First-principles data

| Formula | Space group | System | Functional | Result |
|---|---|---|---|---|
| AlAs | - | F interstitial (F_i) | DD-RSH-CAM | nearest-neighbor F-Al distance (charge state +1) 1.71 Å; nearest-neighbor F-Al distance (charge state -1) 2.05 Å |
| CuAu-ordered GaAlAs2 | - | F interstitial (F_i), an ordered alloy | r2SCAN | nearest-neighbor F-Al distance (charge state +1) 1.77 Å; nearest-neighbor F-Al distance (charge state -1) 1.93 Å |
| YAl3N4 | Cm, no. 8 | F interstitial (F_i), an ordered alloy | r2SCAN | nearest-neighbor F-Al distance (charge state -1) 1.97 Å |